First-principles data

We ran mTASK on Na2Ga2SSe3 (space group C2) and found that its electron effective mass is 0.68 electron masses.